First-principles data

Calculations on EuYb₂SbBr₃ [P4/mmm] with r²SCAN+rVV10 yield an average Eu Bader charge of 1.40 e, an average Yb Bader charge of 1.46 e, an average Sb Bader charge of -1.85 e and an average Br Bader charge of -0.83 e.
Calculations on La(SO₄)(OH) [P2₁/c] with r²SCAN shifted to the HSE06 gap yield a n(589 nm) at 26° from c of 1.69, a refractive index for 589 nm light polarised at an angle of 48° to the a-axis of 1.71 and a real part of the refractive index for E ∥ b at 589 nm of 1.71.
With r²SCAN+rVV10, we obtain for C₁₆H₁₂N₄S₂ [P-1] an electron density-of-states effective mass of 2.6 m_e, an electron effective density of states (Nc) at 300 K of 1e+20 cm^-3, an energy separation to the next conduction band of 0.10 eV, an effective hole mass of 19 m_e, a hole density-of-states effective mass of 13 m_e and a 300 K effective density of valence-band states N_V of 1.2e+21 cm^-3.
Calculations on RbNi₄As₃ [P4/mmm] with r2SCAN meta-GGA yield an occupation n_4p per Rb atom of 6.0, an occupied Rb 4p band center relative to the Fermi level of -12.19 eV, an occupation n_3d per Ni atom of 8.8, an occupied Ni 3d band center relative to the Fermi level of -2.24 eV, an occupation n_4s per As atom of 1.7 and an occupied As 4s band center relative to the Fermi level of -11.69 eV.
With r2SCAN meta-GGA, we obtain for Rb₃KCu₂F₉ [P-3m1] a theoretical minimum direct band gap of 0.61 eV.
With r2SCAN meta-GGA, we obtain for Mg₂ZrRh [P4mm] (remark: metallic, and in good metals electrons carry most of the heat) a B/G of 2.27, a longitudinal wave velocity of 4.58 km/s, a S-wave velocity V_S of 2.41 km/s, a v_m of 2.70 km/s, a Debye temperature (Θ_D) of 298 K and a κ_min of 0.72 W m⁻¹ K⁻¹.
With r2SCAN meta-GGA, we obtain for Eu₂Ni₁₂P₇ [P-6] a plasma energy of 2.14 eV, a Fermi-surface rms average of v_F of 1.72 ×10⁵ m/s, a ρ_0λ product of 20.5 ×10⁻¹⁶ Ω m², a smallest principal plasma frequency of 1.51 eV, a largest principal value of ω_p of 3.03 eV and a resistivity–mean free path product along the best axis of 11.1 ×10⁻¹⁶ Ω m².
With r2SCAN meta-GGA, we obtain for Ga9As8N [P1] an energy above the ground-state hull of 85 meV/atom, a cohesive energy (E_coh) of 3.35 eV atom⁻¹ and a calculated density of 5.41 g cm⁻³.